[PBE0-D3(BJ) on r2SCAN+rVV10 geometries] BPSG oxide with atomic ratios B/Si = 3/14 and P/Si = 2/14 (simulation cell Si28B6P4O75), one H2 molecule, at one cell's bottleneck, in a ring of 5 Si, 1 B, 1 P and 7 O atoms, centred 2.1 Å from the nearest atom of the undisturbed glass, closest contact H to O 2.38 Å (remark: not checked against measurements; the glass is a bond-switching model): Ea for permeation (highest transition state on the easiest route through the glass vs. the free gas) = 0.23 eV, diffusion barrier (highest point on the lowest-barrier path through the glass, relative to the lowest-energy site) = 0.38 eV
[rev-vdW-DF2 on r2SCAN+rVV10 geometries] carbon-doped oxide (SiCOH) with two CH3 for every three Si (amorphous Si27C18O45H54 model), one Kr atom, at one cell's bottleneck, centred 1.54 Å from the nearest atom of the undisturbed glass, closest contact Kr to H 2.74 Å (remark: not checked against measurements; the glass is a bond-switching model): Ea for permeation (highest transition state on the easiest route through the glass vs. the free gas) = 0.72 eV, diffusion barrier (highest point on the lowest-barrier path through the glass, relative to the lowest-energy site) = 0.82 eV
[PBE0-D3(BJ) on r2SCAN+rVV10 geometries] vitreous SiO2, one Xe atom, at one cell's bottleneck, in a ring of 7 Si and 7 O atoms, centred 2.07 Å from the nearest atom of the undisturbed glass, closest contact Xe to O 2.79 Å (remark: not checked against measurements; a learned potential made the glass): Ea for permeation (highest transition state on the easiest route through the glass vs. the free gas) = 2.66 eV, diffusion barrier (highest point on the lowest-barrier path through the glass, relative to the lowest-energy site) = 2.85 eV
[PBE0-D3(BJ) on r2SCAN+rVV10 geometries] hydrogenated amorphous silicon nitride (a-SiN:H, 20 at.% H, Si44N62H26 supercell), one Xe atom, at one cell's bottleneck, in a ring of 8 Si and 8 N atoms, centred 1.27 Å from the nearest atom of the undisturbed glass, closest contact Xe to H 2.46 Å (remark: not checked against measurements; the glass is a bond-switching model): Ea for permeation (highest transition state on the easiest route through the glass vs. the free gas) = 4.73 eV, diffusion barrier (highest point on the lowest-barrier path through the glass, relative to the lowest-energy site) = 4.01 eV
[r2SCAN on r2SCAN+rVV10 geometries] amorphous Si3N4, one Ne atom, at one cell's bottleneck, in a ring of 5 Si and 5 N atoms, centred 1.18 Å from the nearest atom of the undisturbed glass, closest contact Ne to N 2.20 Å (remark: not checked against measurements; a learned potential made the glass; bonds of the glass change): Ea for permeation (highest transition state on the easiest route through the glass vs. the free gas) = 4.52 eV, diffusion barrier (highest point on the lowest-barrier path through the glass, relative to the lowest-energy site) = 4.12 eV
[r2SCAN+rVV10] hydrogenated amorphous SiCN with 21 atomic percent hydrogen (simulated as Si46N32C26H28), one Ne atom, at one cell's bottleneck, in a ring of 9 Si, 4 C and 5 N atoms, centred 1.45 Å from the nearest atom of the undisturbed glass, closest contact Ne to H 1.82 Å (remark: not checked against measurements; the glass is a bond-switching model): Ea for permeation (highest transition state on the easiest route through the glass vs. the free gas) = 1.00 eV, diffusion barrier (highest point on the lowest-barrier path through the glass, relative to the lowest-energy site) = 1.13 eV, ZPE correction to the activation energy of permeation = 0.03 eV
[r2SCAN+rVV10] vitreous Al2O3, one He atom, at one cell's bottleneck, in a ring of 4 Al and 4 O atoms, centred 1.91 Å from the nearest atom of the undisturbed glass, closest contact He to O 2.05 Å (remark: not checked against measurements; a learned potential made the glass): Ea for permeation (highest transition state on the easiest route through the glass vs. the free gas) = 1.54 eV, diffusion barrier (highest point on the lowest-barrier path through the glass, relative to the lowest-energy site) = 1.40 eV, ZPE correction to the activation energy of permeation = 0.09 eV
[PBE0-D3(BJ) on r2SCAN+rVV10 geometries] hydrogenated amorphous SiCN with 39 atomic percent hydrogen (simulated as Si36N22C28H54), one HF molecule, at one cell's bottleneck, centred 1.91 Å from the nearest atom of the undisturbed glass, closest contact H to H 1.88 Å (remark: not checked against measurements; the glass is a bond-switching model; for the intact gas, which may also react with the glass): Ea for permeation (highest transition state on the easiest route through the glass vs. the free gas) = -0.10 eV, diffusion barrier (highest point on the lowest-barrier path through the glass, relative to the lowest-energy site) = 0.63 eV
[r2SCAN+rVV10] amorphous H12Si108 (a-Si:H, 10 at.% H), one H2O molecule, at one cell's bottleneck, in a ring of 10 Si atoms, centred 1.92 Å from the nearest atom of the undisturbed glass, closest contact O to Si 1.86 Å (remark: not checked against measurements; a learned potential made the glass; for the intact gas, which may also react with the glass; the gas is partly an ion, which semilocal DFT favours; a lower path may be missing): Ea for permeation (highest transition state on the easiest route through the glass vs. the free gas) = 3.25 eV, diffusion barrier (highest point on the lowest-barrier path through the glass, relative to the lowest-energy site) = 3.82 eV, ZPE correction to the activation energy of permeation = 0.00 eV
[rev-vdW-DF2 on r2SCAN+rVV10 geometries] vitreous AlN, one Ar atom, at one cell's bottleneck, in a ring of 6 Al and 6 N atoms, centred 1.91 Å from the nearest atom of the undisturbed glass, closest contact Ar to Al 2.25 Å (remark: not checked against measurements; a learned potential made the glass; bonds of the glass change; a lower path may be missing): Ea for permeation (highest transition state on the easiest route through the glass vs. the free gas) = 7.28 eV
[rev-vdW-DF2 on r2SCAN+rVV10 geometries] Si32C16O48H32 model of organosilicate glass (SiCOH) in which one bridge in four is CH2, one Ar atom, at one cell's bottleneck, in a ring of 8 Si, 3 C and 5 O atoms, centred 1.76 Å from the nearest atom of the undisturbed glass, closest contact Ar to H 2.32 Å (remark: not checked against measurements; the glass is a bond-switching model): Ea for permeation (highest transition state on the easiest route through the glass vs. the free gas) = 0.66 eV, diffusion barrier (highest point on the lowest-barrier path through the glass, relative to the lowest-energy site) = 0.86 eV
[rev-vdW-DF2 on r2SCAN+rVV10 geometries] vitreous Nb2O5, one He atom, at one cell's bottleneck, in a ring of 6 Nb and 6 O atoms, centred 1.95 Å from the nearest atom of the undisturbed glass, closest contact He to O 2.25 Å (remark: not checked against measurements; a learned potential made the glass): Ea for permeation (highest transition state on the easiest route through the glass vs. the free gas) = 0.59 eV, diffusion barrier (highest point on the lowest-barrier path through the glass, relative to the lowest-energy site) = 0.64 eV
[PBE0-D3(BJ) on r2SCAN+rVV10 geometries] vitreous Si4O5N2, one CH4 molecule, at one cell's bottleneck, in a ring of 9 Si, 2 N and 7 O atoms, centred 1.94 Å from the nearest atom of the undisturbed glass, closest contact H to N 2.05 Å (remark: not checked against measurements; a learned potential made the glass): Ea for permeation (highest transition state on the easiest route through the glass vs. the free gas) = 2.73 eV, diffusion barrier (highest point on the lowest-barrier path through the glass, relative to the lowest-energy site) = 2.65 eV
[PBE0-D3(BJ) on r2SCAN+rVV10 geometries] hydrogenated amorphous carbon (a-C:H) with 36% H (modelled as C96H54), one Xe atom, at one cell's bottleneck, in a ring of 17 C atoms, centred 1.47 Å from the nearest atom of the undisturbed glass, closest contact Xe to H 2.27 Å (remark: not checked against measurements; the glass is a bond-switching model): Ea for permeation (highest transition state on the easiest route through the glass vs. the free gas) = 4.40 eV, diffusion barrier (highest point on the lowest-barrier path through the glass, relative to the lowest-energy site) = 3.96 eV
[PBE0-D3(BJ) on r2SCAN+rVV10 geometries] amorphous SiOCN with 11% H (modelled as Si40O40N18C10H14), one CO molecule, at one cell's bottleneck, in a ring of 9 Si, 3 C, 3 N and 3 O atoms, centred 2.23 Å from the nearest atom of the undisturbed glass, closest contact O to H 2.38 Å (remark: not checked against measurements; the glass is a bond-switching model; for the intact gas, which may also react with the glass; the barrier is only a lower bound for its path): Ea for permeation (highest transition state on the easiest route through the glass vs. the free gas) = 0.68 eV, diffusion barrier (highest point on the lowest-barrier path through the glass, relative to the lowest-energy site) = 1.05 eV
[r2SCAN on r2SCAN+rVV10 geometries] amorphous SiOₓ with x = 1.5 (modelled as Si44O66), one H2O molecule, at one cell's bottleneck, in a ring of 7 Si and 5 O atoms, centred 2.29 Å from the nearest atom of the undisturbed glass, closest contact H to O 1.67 Å (remark: not checked against measurements; the glass is a bond-switching model): Ea for permeation (highest transition state on the easiest route through the glass vs. the free gas) = 0.42 eV, diffusion barrier (highest point on the lowest-barrier path through the glass, relative to the lowest-energy site) = 0.90 eV
[r2SCAN+rVV10] Si30C10O55H30 supercell representing OSG (SiCOH) with 1 terminal methyl per 3 Si, one Xe atom (remark: not checked against measurements; the glass is a bond-switching model; in some cells the top is approximate, as no saddle converged): median Ea for permeation (highest transition state on the easiest route through the glass vs. the free gas, n = 5 cells) = 0.88 eV, permeation barrier including zero-point energy, from the gas phase to the top of the easiest path through the glass (median over 5 cells) = 0.89 eV, activation energy for diffusion, from the most stable site to the top of the easiest path through the glass (median of 5 cells) = 1.28 eV, ZPE-corrected Ea for diffusion (energy maximum on the lowest-barrier route through the amorphous solid, relative to the deepest site, median of 5 cells) = 1.29 eV
[rev-vdW-DF2 on r2SCAN+rVV10 geometries] amorphous Si28B24N54C8H10 cell representing SiBCN with 8 at.% H, one He atom, at one cell's bottleneck, in a ring of 3 Si, 4 B, 1 C and 6 N atoms, centred 1.46 Å from the nearest atom of the undisturbed glass, closest contact He to H 1.74 Å (remark: not checked against measurements; the glass is a bond-switching model): Ea for permeation (highest transition state on the easiest route through the glass vs. the free gas) = 0.51 eV, diffusion barrier (highest point on the lowest-barrier path through the glass, relative to the lowest-energy site) = 0.57 eV
[rev-vdW-DF2 on r2SCAN+rVV10 geometries] vitreous ZrSiO4, one He atom, at one cell's bottleneck, in a ring of 3 Zr, 2 Si and 5 O atoms, centred 1.99 Å from the nearest atom of the undisturbed glass, closest contact He to O 2.15 Å (remark: the same calculation in r2SCAN+rVV10 missed its lab check on average over such films; a learned potential made the glass): Ea for permeation (highest transition state on the easiest route through the glass vs. the free gas) = 0.69 eV, diffusion barrier (highest point on the lowest-barrier path through the glass, relative to the lowest-energy site) = 0.74 eV
[r2SCAN on r2SCAN+rVV10 geometries] a-SiO2 (1 OH per 6 Si, Si36O75H6 supercell), one H2O molecule, at one cell's bottleneck, in a ring of 12 Si and 12 O atoms, centred 2.13 Å from the nearest atom of the undisturbed glass, closest contact H to O 1.93 Å (remark: not checked against measurements; the glass is a bond-switching model; a lower path may be missing): Ea for permeation (highest transition state on the easiest route through the glass vs. the free gas) = 0.29 eV, diffusion barrier (highest point on the lowest-barrier path through the glass, relative to the lowest-energy site) = 0.86 eV
[r2SCAN on r2SCAN+rVV10 geometries] amorphous silicon oxycarbide with 9% C and no H (modelled as Si42C10O64), one Xe atom, at one cell's bottleneck, in a ring of 7 Si and 7 O atoms, centred 2.31 Å from the nearest atom of the undisturbed glass, closest contact Xe to O 2.70 Å (remark: not checked against measurements; the glass is a bond-switching model): Ea for permeation (highest transition state on the easiest route through the glass vs. the free gas) = 3.07 eV, diffusion barrier (highest point on the lowest-barrier path through the glass, relative to the lowest-energy site) = 3.17 eV
[r2SCAN+rVV10] vitreous Si2N2O, one H2 molecule, at one cell's bottleneck, in a ring of 5 Si, 4 N and 1 O atoms, centred 1.87 Å from the nearest atom of the undisturbed glass, closest contact H to N 1.93 Å (remark: not checked against measurements; a learned potential made the glass): Ea for permeation (highest transition state on the easiest route through the glass vs. the free gas) = 1.67 eV, diffusion barrier (highest point on the lowest-barrier path through the glass, relative to the lowest-energy site) = 1.79 eV, ZPE correction to the activation energy of permeation = 0.19 eV
[r2SCAN+rVV10] methyl-terminated OSG (SiCOH) with Me/Si = 1.0 (Si22C22O33H66 cell), one H2 molecule (remark: not checked against measurements; the glass is a bond-switching model): median Ea for permeation (highest transition state on the easiest route through the glass vs. the free gas, n = 5 cells) = 0.14 eV, permeation barrier including zero-point energy, from the gas phase to the top of the easiest path through the glass (median over 5 cells) = 0.21 eV, activation energy for diffusion, from the most stable site to the top of the easiest path through the glass (median of 5 cells) = 0.24 eV, ZPE-corrected Ea for diffusion (energy maximum on the lowest-barrier route through the amorphous solid, relative to the deepest site, median of 5 cells) = 0.26 eV
[r2SCAN on r2SCAN+rVV10 geometries] amorphous SiOₓ with x = 1.75 (modelled as Si40O70), one Ar atom, at one cell's bottleneck, in a ring of 7 Si and 6 O atoms, centred 2.44 Å from the nearest atom of the undisturbed glass, closest contact Ar to O 2.71 Å (remark: not checked against measurements; the glass is a bond-switching model): Ea for permeation (highest transition state on the easiest route through the glass vs. the free gas) = 0.86 eV, diffusion barrier (highest point on the lowest-barrier path through the glass, relative to the lowest-energy site) = 0.93 eV
[PBE0-D3(BJ) on r2SCAN+rVV10 geometries] amorphous Ga2O3, one He atom, at one cell's bottleneck, in a ring of 4 Ga and 4 O atoms, centred 1.83 Å from the nearest atom of the undisturbed glass, closest contact He to O 2.00 Å (remark: not checked against measurements; a learned potential made the glass): Ea for permeation (highest transition state on the easiest route through the glass vs. the free gas) = 1.37 eV, diffusion barrier (highest point on the lowest-barrier path through the glass, relative to the lowest-energy site) = 1.10 eV
[r2SCAN+rVV10] P-doped silica glass (PSG, atomic P/Si = 1/8, Si32P4O74 supercell), one CO2 molecule, at one cell's bottleneck, in a ring of 8 Si, 2 P and 10 O atoms, centred 2.21 Å from the nearest atom of the undisturbed glass, closest contact C to O 2.60 Å (remark: not checked against measurements; the glass is a bond-switching model): Ea for permeation (highest transition state on the easiest route through the glass vs. the free gas) = 0.48 eV, diffusion barrier (highest point on the lowest-barrier path through the glass, relative to the lowest-energy site) = 0.90 eV, ZPE correction to the activation energy of permeation = 0.04 eV